Calculations on Sn7Co2La3 (#65) with r²SCAN yield a mass density of 7.64 g/cm3, a decomposition energy (negative if stable) of 4 meV atom⁻¹, a crystal binding energy relative to isolated atoms of 4.22 eV atom⁻¹ and a total density of states (TDOS) at E_F of 0.60 per eV per atom. Calculations on Ga3Fe2Si (#227) with r²SCAN yield a mass density of 7.35 g/cm3, a decomposition energy (negative if stable) of 150 meV atom⁻¹, a crystal binding energy relative to isolated atoms of 3.76 eV atom⁻¹ and a total density of states (TDOS) at E_F of 0.49 per eV per atom. With r²SCAN, we obtain for Sr4In2N (I41/amd) a mass density of 4.69 g/cm3, a decomposition energy (negative if stable) of -24 meV atom⁻¹, a crystal binding energy relative to isolated atoms of 3.04 eV atom⁻¹ and a total density of states (TDOS) at E_F of 0.42 per eV per atom. Experimentally, Sr4In2N (I41/amd) has a density of 4.69 g/cm³ (tetragonal, calculated from X-ray cell). With r²SCAN, we obtain for Al5GaMn4 (#12) a mass density of 4.66 g/cm3, a decomposition energy (negative if stable) of 67 meV atom⁻¹, a crystal binding energy relative to isolated atoms of 3.58 eV atom⁻¹ and a total density of states (TDOS) at E_F of 0.42 per eV per atom. With r²SCAN, we obtain for Al2ZnV (#123) a mass density of 4.90 g/cm3, a decomposition energy (negative if stable) of 45 meV atom⁻¹, a crystal binding energy relative to isolated atoms of 3.55 eV atom⁻¹ and a total density of states (TDOS) at E_F of 0.34 per eV per atom. With r²SCAN, we obtain for L12 Pt3Ni a mass density of 18.73 g/cm3, a decomposition energy (negative if stable) of 13 meV atom⁻¹, a crystal binding energy relative to isolated atoms of 5.51 eV atom⁻¹ and a total density of states (TDOS) at E_F of 1.30 per eV per atom. Calculations on CuAl3P2Se2 (P-4m2) with r²SCAN yield a mass density of 3.59 g/cm3, a decomposition energy (negative if stable) of 6 meV atom⁻¹ and a crystal binding energy relative to isolated atoms of 4.06 eV atom⁻¹. Calculations on Th4C3 (R-3m) with r²SCAN+D4 yield a mass density of 10.48 g/cm3, a decomposition energy (negative if stable) of 16 meV atom⁻¹ and a total density of states (TDOS) at E_F of 0.52 per eV per atom.